First-principles data

| formula | symmetry | case | method | remark | total lithium spin population [electrons] | total nitrogen spin population [electrons] | total oxygen spin population [electrons] | total silicon spin population [electrons] |
|---|---|---|---|---|---|---|---|---|
| alpha-quartz SiO2 | P3221 | N on O's site next to interstitial Li, charge -1, spin 1/2, about C1 symmetry | HSE | this charge is never the stable one | 0.00 | 0.00 | 0.45 | 0.55 |